Calculated properties

According to HSE, an O vacancy with added Cl near the interface of Al2O3 on Si(001) (0.2 Å into the amorphous Al2O3 from interface 1, the upper (001) face of Si against Al2O3) (remark: one site in one model; not checked against measurements) has a reaction energy ΔE for passivation with a reservoir of Cl2 molecules (Fermi level in the middle of the silicon band gap, negative when exothermic) of -0.22 eV and a passivation energy with HCl, releasing 1/2 H2 (negative if exothermic, Fermi level at Si midgap) of 0.76 eV.
At the HSE level, a Si dangling bond (backed by three Si, a centre of the Pb family) with added Cl near the interface of SiO2/Si0.75Ge0.25(110) interface with the Si0.75Ge0.25 strained to Si (within Si0.75Ge0.25, 1.0 Å from interface no. 1) (remark: one site in one model; the site was built around H, so may be tight; a lower structure may be missing; not checked against measurements) shows a passivation energy referenced to molecular Cl2 (negative = exothermic, E_F at mid-gap of Si0.75Ge0.25) of -2.42 eV and a passivation energy ΔE_pass with HCl as precursor and 1/2 H2 as by-product (negative = exothermic), E_F at midgap of Si0.75Ge0.25 of -1.44 eV.